Calculations on an O atom (bonded to 2 In and 1 Ga at 1.85 to 2.10 Å) in InGaZnO4 in the amorphous phase (defect-free, quenched sample 2) with r2SCAN meta-GGA (remark: such values missed their lab check; a learned potential made the glass) yield a quadrupole coupling C_Q of ¹⁷O of 5.45 MHz and a field-gradient asymmetry η of 0.18.